When barium gallium antimonide (Ba3Ga2Sb4) (#12) is calculated with r²SCAN+rVV10, the CIELAB lightness L* is 69, the a* is 2, the CIELAB b* (+ yellow, − blue) is -3 and the CIELAB chroma C* is 3.
When intermetallic La8In2Bi (#12) is calculated with r2SCAN, the CIELAB lightness L* is 84, the a* is -2, the CIELAB b* (+ yellow, − blue) is 7 and the CIELAB chroma C* is 7.
We ran r2SCAN on intermetallic Y2CoRu3 (#166) and found that its CIELAB lightness L* is 86, its a* is -1, its CIELAB b* (+ yellow, − blue) is 4 and its CIELAB chroma C* is 5.
We ran r2SCAN on intermetallic MgCuZn4 (#51) and found that its CIELAB lightness L* is 88, its a* is -1, its CIELAB b* (+ yellow, − blue) is -3 and its CIELAB chroma C* is 3.
When intermetallic CaAg3Zn2 (#194) is calculated with r2SCAN, the CIELAB lightness L* is 91, the a* is -5, the CIELAB b* (+ yellow, − blue) is 4 and the CIELAB chroma C* is 7.
We ran r2SCAN on intermetallic Sc5Rh2Al4 (#55) and found that its CIELAB lightness L* is 78, its a* is 0.00, its CIELAB b* (+ yellow, − blue) is 2 and its CIELAB chroma C* is 2.
We ran r2SCAN on intermetallic YAg6Sn6 (#71) and found that its CIELAB lightness L* is 86, its a* is 0.00, its CIELAB b* (+ yellow, − blue) is 2 and its CIELAB chroma C* is 2.
We ran r2SCAN on CaPd6Sn6 (Immm) and found that its CIELAB lightness L* is 80, its a* is -1, its CIELAB b* (+ yellow, − blue) is 1 and its CIELAB chroma C* is 1.
We ran r2SCAN on intermetallic TiTaNb14 (#65) and found that its CIELAB lightness L* is 78, its a* is 2, its CIELAB b* (+ yellow, − blue) is -2 and its CIELAB chroma C* is 3.
When La2ScAg (Imm2) is calculated with r2SCAN, the CIELAB lightness L* is 83, the a* is 1, the CIELAB b* (+ yellow, − blue) is 0.00 and the CIELAB chroma C* is 1.
We ran r2SCAN on intermetallic TiMnAu4 (#123) and found that its CIELAB lightness L* is 74, its a* is 1, its CIELAB b* (+ yellow, − blue) is -1 and its CIELAB chroma C* is 1.
We ran r2SCAN on zinc titanium nitride (ZnTi4N3) (#194) and found that its CIELAB lightness L* is 82, its a* is 1, its CIELAB b* (+ yellow, − blue) is 4 and its CIELAB chroma C* is 5.
When intermetallic Ba3Pd2Zn9 (#71) is calculated with r2SCAN, the CIELAB lightness L* is 83, the a* is 1, the CIELAB b* (+ yellow, − blue) is 5 and the CIELAB chroma C* is 5.
When strontium zinc arsenide (SrZn3As3) (#176) is calculated with r²SCAN+rVV10, the CIELAB lightness L* is 52, the a* is 1, the CIELAB b* (+ yellow, − blue) is -17 and the CIELAB chroma C* is 17.
We ran r2SCAN on scandium ruthenium iridium germanide (Sc3RuIr2Ge3) (#38) and found that its CIELAB lightness L* is 71, its a* is 6, its CIELAB b* (+ yellow, − blue) is -2 and its CIELAB chroma C* is 7.
We ran r2SCAN on Ni2LaSi2N (#139) and found that its CIELAB lightness L* is 64, its a* is 1, its CIELAB b* (+ yellow, − blue) is -2 and its CIELAB chroma C* is 2.
We ran r2SCAN on ScRh3Al2 (P-3m1) and found that its CIELAB lightness L* is 76, its a* is 3, its CIELAB b* (+ yellow, − blue) is 13 and its CIELAB chroma C* is 13.
We ran r2SCAN on zirconium titanium gold nitride (ZrTiAuN) (#63) and found that its CIELAB lightness L* is 76, its a* is 3, its CIELAB b* (+ yellow, − blue) is -1 and its CIELAB chroma C* is 3.
We ran r2SCAN on ScNbZn6 (P4/mmm) and found that its CIELAB lightness L* is 74, its a* is 8, its CIELAB b* (+ yellow, − blue) is 6 and its CIELAB chroma C* is 10.
When ScZrPd2 (P4/mmm) is calculated with r2SCAN, the CIELAB lightness L* is 77, the a* is 8, the CIELAB b* (+ yellow, − blue) is 28 and the CIELAB chroma C* is 29.
When calcium palladium phosphide (CaPdP) (#109) is calculated with r2SCAN, the CIELAB lightness L* is 73, the a* is -3, the CIELAB b* (+ yellow, − blue) is 8 and the CIELAB chroma C* is 9.
We ran r2SCAN on intermetallic Ti2Cu4Zn3 (#164) and found that its CIELAB lightness L* is 71, its a* is 4, its CIELAB b* (+ yellow, − blue) is 2 and its CIELAB chroma C* is 4.
We ran r2SCAN on lanthanum indium germanide (LaInGe) (#156) and found that its CIELAB lightness L* is 75, its a* is 0.00, its CIELAB b* (+ yellow, − blue) is -1 and its CIELAB chroma C* is 1.
When Ti2W (P-3m1) is calculated with r2SCAN, the CIELAB lightness L* is 75, the a* is 4, the CIELAB b* (+ yellow, − blue) is 4 and the CIELAB chroma C* is 5.